{"formula": "Rh3Ga4", "sg": "R-3m, rhombohedral", "case": "neutral vacancy on the rhodium sublattice (14-fold site), 28-atom cell, Rh-rich", "xc": "GGA-PBEsol", "formation energy [eV]": 1.46}
{"formula": "V3Te2", "sg": "I4/mmm, tetragonal", "case": "neutral vacancy on the vanadium sublattice (9-fold site), 25-atom cell", "xc": "r²SCAN+D3(BJ)", "average outward breathing displacement of the defect's nearest neighbours [Å]": -0.026, "maximum host-atom displacement [Å]": 0.064}
{"formula": "AgCu2", "sg": "Cm, monoclinic", "case": "iron dopant on a copper site (site 3 of 6), 1 in 24", "xc": "vdW-DF2", "density of states within about 0.4 eV of the Fermi energy [states/eV per atom]": 0.355, "degree of spin polarisation around EF [%]": -17.17, "net spin magnetisation per cell [Bohr magnetons]": 2.439, "largest atomic spin magnetic moment [Bohr magnetons]": 2.540}
{"formula": "TiP2S6", "sg": "R3, rhombohedral", "case": "2D sheet, 1 layer", "xc": "EV93", "ionization energy [eV]": 6.16}